r2SCAN+rVV10//rev-vdW-DF2 run on SiH3OCH(CH3)2/TiSi2(021) adsorption system (C49 phase, Si outermost layer, axes ordered a < c < b) (remark: the same calculation in rev-vdW-DF2 missed its lab check) finished: adsorption energy E_ads (negative = bound) = -0.62 eV, formation energy relative to CH4(g), H2O(g), SiH4(g) and H2(g) = 1.05 eV
optB88-vdW//rev-vdW-DF2 run on CH3CHNC(CH3)NC(CH2)CH3 on δ-Ni2Si(100), Ni-terminated, in the b < a < c axis setting (remark: the same calculation in rev-vdW-DF2 missed its lab check) finished: adsorption energy E_ads (negative = bound) = -3.08 eV, ΔEf (vs. CH4(g), NH3(g), H2(g)) = 5.56 eV
optB88-vdW//rev-vdW-DF2 run on CHCNH2 adsorbed on the Ni/Si termination of NiSi(111) (remark: the same calculation in rev-vdW-DF2 missed its lab check) finished: adsorption energy E_ads (negative = bound) = -3.15 eV, ΔEf (vs. CH4(g), NH3(g), H2(g)) = 1.88 eV
ωB97M-V//r2SCAN+rVV10 run on Cl2 adsorbed on the hydroxylated (10-10) surface of wurtzite ZnO carrying 3.0 terminal OH, 3.0 bridging OH and 3.0 H2O per nm², coverage 0.75 per nm², intact (remark: not checked against measurements) finished: adsorption energy (negative if bound) = -0.13 eV
RPBE//rev-vdW-DF2 run on CH3-precovered Ru(0001) (5.9 CH3 per nm²) with adsorbed Al(CH3)3, 1.02 nm² cell (remark: the same calculation in rev-vdW-DF2 missed its lab check on clean surfaces; the layer rearranges into a higher form than its reference, and a lower one may exist) finished: adsorption energy E_ads (negative = bound) = 0.56 eV
r2SCAN+rVV10 run on AlCl3 adsorbed on hydroxylated β-Ga2O3(010) with 5.8 terminal OH and 5.8 bridging OH per nm², coverage 0.73 per nm², intact (remark: not checked against measurements; counts from the monomer, though the vapour can be largely dimers; at best metastable, as a reacted form is lower in r2SCAN+rVV10) finished: adsorption energy (negative if bound) = -2.66 eV
HSE06-D3//r2SCAN+rVV10 run on SF6/freestanding 1L-MoS2 with V_S in the top S plane at a concentration of 1 per 16 sites of that plane, coverage 0.72 per nm², intact (remark: not checked against measurements) finished: adsorption energy (negative if bound) = -0.34 eV
HSE06-D3//r2SCAN+rVV10 run on Co(EtCp)2 adsorbed on α-cristobalite SiO2(101) with 4.9 single silanols per nm², coverage 0.61 per nm², intact (remark: the same calculation in r2SCAN+rVV10 missed its lab check) finished: adsorption energy (negative if bound) = -0.95 eV
HSE06-D3//r2SCAN+rVV10 run on CH4 adsorbed on a free monolayer of WS2, coverage 0.72 per nm², intact (remark: not checked against measurements) finished: adsorption energy (negative if bound) = -0.18 eV
r2SCAN+rVV10 run on H2S on AlN(10-10) where each outermost Al holds one NH2 and each outermost N holds one H, coverage 1.08 per nm², intact (remark: not checked against measurements; at best metastable, as a reacted form is lower in r2SCAN+rVV10) finished: adsorption energy (negative if bound) = -0.36 eV
rev-vdW-DF2//r2SCAN+rVV10 run on adsorbed Cl atom on the bare (100) surface of NiO, coverage 0.73 per nm² (remark: not checked against measurements; no Hubbard U) finished: adsorption energy (negative if bound) = -2.77 eV, energy of adsorption from half an isolated Cl2 molecule = -1.35 eV
ωB97M-V//r2SCAN+rVV10 run on SiMe3(OEt) adsorbed on amorphous Al2O3 with 7.2 OH per nm², coverage 0.90 per nm², intact (remark: not checked against measurements; one small patch, and a learned potential made the glass; the surface is metastable, as it has a lower form) finished: adsorption energy (negative if bound) = -1.31 eV
rev-vdW-DF2 run on N2 adsorbed on Pt(111) (remark: this method missed its lab check) finished: adsorption energy E_ads (negative = bound) = -0.31 eV, E_f (vs. NH3(g), H2(g)) = 1.38 eV
r2SCAN+rVV10 run on BuOH adsorbed on bare θ-TaN(0001), ending in Ta, coverage 1.12 per nm², intact (remark: this method missed its lab check; the surface is metastable, as it has a lower form; at best metastable, as a reacted form is lower in r2SCAN+rVV10) finished: adsorption energy (negative if bound) = -1.40 eV
r2SCAN+rVV10//rev-vdW-DF2 run on IrF3 adsorbate on Ir(111) (remark: the same calculation in rev-vdW-DF2 missed its lab check) finished: adsorption energy E_ads (negative = bound) = -4.58 eV, formation energy relative to Ir(s), HF(g) and H2(g) = 0.91 eV
r2SCAN+rVV10 run on CF2 on the hydroxylated (111) surface of cubic bixbyite Y2O3, 3.1 bridging OH nm⁻², coverage 0.52 per nm², intact (remark: not checked against measurements; at best metastable, as a reacted form is lower in r2SCAN+rVV10) finished: adsorption energy (negative if bound) = -2.48 eV
RPBE-D3//r2SCAN+rVV10 run on Ta(NtBu)(NEt2)3 adsorbed on hydroxylated monoclinic HfO2(-111), with 2.3 terminal OH, 2.3 bridging OH and 2.3 H2O per nm², coverage 0.57 per nm², intact (remark: not checked against measurements) finished: adsorption energy (negative if bound) = -1.31 eV
vdW-DF2 run on Ni(EtCp)2 adsorbed on bare Cu(111), coverage 0.67 per nm², intact (remark: the same calculation in r2SCAN+rVV10 missed its lab check; at best metastable, as a reacted form is lower in r2SCAN+rVV10) finished: adsorption energy (negative if bound) = -0.77 eV
ωB97M-V//r2SCAN+rVV10 run on Hf(OtBu)4 adsorbed on hydroxylated monoclinic ZrO2(-111), with 4.5 bridging OH per nm², coverage 0.56 per nm², intact (remark: not checked against measurements; a bond of the surface opens) finished: adsorption energy (negative if bound) = -3.20 eV
HSE06-D3//r2SCAN+rVV10 run on ClF3 adsorbed on Si0.5Ge0.5(100), with OH on each dimer's Si and H on its Ge, on alternate sides of the row, coverage 0.82 per nm², intact (remark: not checked against measurements; one random arrangement of the alloy; at best metastable, as a reacted form is lower in r2SCAN+rVV10) finished: adsorption energy (negative if bound) = -0.49 eV
vdW-DF2 run on BMe3 adsorbed on bare Rh(111), coverage 1.01 per nm², intact (remark: the same calculation in r2SCAN+rVV10 missed its lab check) finished: adsorption energy (negative if bound) = -0.39 eV
RPBE//rev-vdW-DF2 run on Pt(CH2CHCH2)2 adsorbed at the (011) face of PtSi with Si termination (axis convention b < a < c) (remark: the same calculation in rev-vdW-DF2 missed its lab check) finished: adsorption energy E_ads (negative = bound) = -2.41 eV, formation energy relative to Pt(s), CH4(g) and H2(g) = 5.37 eV
rev-vdW-DF2 run on SiH2 on unpassivated, bare W(110), coverage 0.88 per nm², intact (remark: the same calculation in r2SCAN+rVV10 missed its lab check; at best metastable, as a reacted form is lower in r2SCAN+rVV10) finished: adsorption energy (negative if bound) = -4.51 eV
RPBE//rev-vdW-DF2 run on P(CH3)3 adsorbed on Al-terminated θ-CuAl2(001) precovered with 10.9 Al per nm², 1.46 nm² cell (remark: the same calculation in rev-vdW-DF2 missed its lab check on clean surfaces) finished: adsorption energy E_ads (negative = bound) = -0.65 eV, ΔE_ads relative to the clean surface (positive = weaker adsorption) = -0.15 eV
ωB97M-V//r2SCAN+rVV10 run on SiH(NMe2)3 adsorbed on Si(100)-(2×1), with one H on each dimer atom, coverage 0.85 per nm², intact (remark: not checked against measurements) finished: adsorption energy (negative if bound) = -0.71 eV
rev-vdW-DF2 run on PF3 adsorbate on Mo(110) (remark: this method missed its lab check) finished: adsorption energy E_ads (negative = bound) = -1.54 eV, ΔEf (vs. HF(g), PH3(g), H2(g)) = -2.94 eV
optB88-vdW//rev-vdW-DF2 run on MoF4 adsorbed on Si-terminated hexagonal MoSi2(10-11) (remark: the same calculation in rev-vdW-DF2 missed its lab check; the surface itself rearranges) finished: adsorption energy E_ads (negative = bound) = -2.72 eV, formation energy relative to Mo(s), HF(g) and H2(g) = -2.74 eV
rev-vdW-DF2//r2SCAN+rVV10 run on EtOH adsorbed on β-Si3N4(0001) with 6.0 OH and 6.0 NH per nm², coverage 0.67 per nm², intact (remark: not checked against measurements; the surface is metastable, as it has a lower form) finished: adsorption energy (negative if bound) = -0.73 eV
rev-vdW-DF2 run on Al(N(CH3)2)F2 adsorbed on Al-terminated Al3Ta(110) (remark: this method missed its lab check) finished: adsorption energy E_ads (negative = bound) = -2.75 eV, ΔE_form, energy zero set by solid Al and CH4, NH3, HF and H2 gases = -3.73 eV
rev-vdW-DF2 run on HfCp2Cl2 adsorbed on TiN(111), with a full layer of O in the places of the next N, and H on one O in three, coverage 1.08 per nm², intact (remark: not checked against measurements; an idealized termination) finished: adsorption energy (negative if bound) = -0.94 eV
rev-vdW-DF2//r2SCAN+rVV10 run on SiH4 on H-terminated 4H-SiC(000-1), all top-layer C dangling bonds capped by H, coverage 1.02 per nm², intact (remark: not checked against measurements) finished: adsorption energy (negative if bound) = -0.17 eV
RPBE-D3//r2SCAN+rVV10 run on CH4 adsorbed on diamond(100)-(2×1) with one H on each dimer atom, coverage 0.99 per nm², intact (remark: not checked against measurements) finished: adsorption energy (negative if bound) = -0.12 eV